When triclinic Sr8SiGe3O16 (P1, No. 1) is calculated with DFT (r2SCAN), the formation energy referenced to the P21/c phases of Sr2SiO4 and Sr2GeO4 is 2.912 meV/atom.